Calculated properties

When La on Zn's site in wurtzite ZnO in P63mc (charge +1, no free-carrier scattering, 1e20 defects/cm³) is calculated with r2SCAN + T-matrix and Boltzmann transport (remark: this method missed its lab check on dopants that give free carriers; the defect's scattering is probably a little low; the longest shear waves are probably too slow), the mean phonon-defect scattering rate at 0.5 THz (force-constant perturbation only) is 0.20 ns⁻¹ and the mean phonon-defect scattering rate at 1 THz (force-constant perturbation only) is 3.1 ns⁻¹. When the gas-phase dissociation RhBr3⁻ → RhBr2⁻ + Br is calculated with ωB97M-V//ωB97X-D3(BJ) (remark: not checked against measurements; a ground state's spin is unsure), the 0 K dissociation energy is 2.22 eV. We ran DFT-r2SCAN on an In atom (bonded to 5 O; to 6 O without the defect; 3.62 Å from the defect) at an O vacancy holding one H (charge +1; as H on metal; the missing O was bonded to 4 In; nearest metals In at 2.1 Å, In at 2.2 Å, In at 2.3 Å, Ga at 3.3 Å and In at 3.6 Å) in amorphous In-Ga-O with In:Ga = 1:2 (remark: such values missed their lab check, which had only other elements; a learned potential made the glass) and found that its QCC C_Q for In-115 is -379 MHz and its electric-field-gradient (EFG) asymmetry η is 0.56. When the etch step (*O)SiF3 + HF(g) → *OH + SiF4(g) (HF breaking the last Si-O back bond, with a neighbouring group of the surface as the proton's relay; once the site has reacted with 1 HF) on amorphous SiO2 with 4.1 OH per nm² (at a site where one Si atom starts bonded to F at 1.56, F at 1.57, F at 1.57, O at 1.59 Å, 1.45 nm² cell) is calculated with r2SCAN+rVV10 (remark: not checked against measurements; a better way to the gas may need less; one patch of a glass that a learned potential made; one site of one small amorphous model; the surface is metastable, as it has a lower form), the reaction energy of the product desorption step is 0.37 eV. When CN(ads) → C(ads) + N(ads) on RhAl(110) with Al/Rh termination is calculated with optB88-vdW//rev-vdW-DF2 (remark: the same calculation in rev-vdW-DF2 missed its lab check), the E_TS − E_IS, with the adsorbed reactant as initial state is 2.66 eV. When the reaction Cu(dmap)* → Cu(CH3N(CH3)CH2C(CH3)O)* + H* on Cu(111) (dmap: 1-dimethylamino-2-propoxide) is calculated with rev-vdW-DF2 (remark: the barrier may be too low, as DFT didn't follow the whole path), the C-H bond length in the transition state (breaking bond) is 1.79 Å, the TS imaginary mode frequency with a frozen slab (absolute value) is 451 cm-1, the net QTAIM charge on the adsorbate in the transition state is -0.13 e and the ZPE correction to E_a,fwd is -0.20 eV. We ran DFT (LDA) on wurtzite AlN doped with 16.7% Yb on the cation sites (fully relaxed Al40Yb8N48 supercell, one special quasi-random structure) (remark: the same calculation in r2SCAN+rVV10 missed its lab check) and found that its square of the thickness-mode electromechanical coupling factor k_t is 12.9 %. We ran r2SCAN on PBEsol geometries on atomic site-swapping disorder in Pt-Al compound Pt2Al3 in P-3m1 (long-range order parameter S = 0.75, with 1 fully ordered and 0 fully disordered) and found that its rough proportion of the projected density of states (PDOS) at the Fermi energy due to aluminum is 19 % and its rough proportion of the projected density of states (PDOS) at the Fermi energy due to platinum is 81 %. When a pair of neutral Ne and Pb atoms in vacuum (lowest electronic state found, unrestricted calculation) is calculated with scalar-relativistic r2SCAN, the N↑ − N↓ at 0.6 Å separation is 0.00, the N↑ − N↓ at 0.7 Å separation is 0.00, the N↑ − N↓ at 0.8 Å separation is 0.00, the N↑ − N↓ at 0.9 Å separation is 2, the N↑ − N↓ at 1 Å separation is 2 and the N↑ − N↓ at 1.1 Å separation is 2. When an ordered monolayer of the phosphonic acid C2H7O3P (R-PO(OH)2 → RPO3H* + ½ H2, R = ethyl) on adsorbate-free W(110) surface (packing density 3.54 molecules/nm², 1 per supercell) is calculated with optB88-vdW on rev-vdW-DF2 geometries (remark: this kind of calculation missed its lab check; such changes were mostly too negative; noisy by about 0.05 eV), the coating-induced work function change is -2.05 eV. We ran rev-vdW-DF2//r2SCAN+rVV10 on the reaction SiHCl3(g) → SiHCl2* + Cl* (dissociative adsorption; the two halves go to the two atoms of one dimer) at whichever two nearby dimer atoms give the lowest path (bare Si and bare Si) on clean Si(001)-(2×1) under −1.5% biaxial strain (cell cross-section 2.29 nm² parallel to the surface) (remark: not checked against measurements) and found that its E_ads of the unreacted molecule (negative = bound) is -0.40 eV and its reaction energy with the separated reactants as the zero of energy, to the product is -2.27 eV. When gaseous NH2 (name: amino radical) is calculated with binary-encounter-Bethe (BEB) theory on Hartree-Fock orbitals with an ωB97M-V threshold (remark: not checked against measurements), the electron-impact TICS at 200 eV is 2.03 Å², the electron-impact TICS at 500 eV is 1.23 Å² and the electron-impact TICS at 1000 eV is 0.751 Å².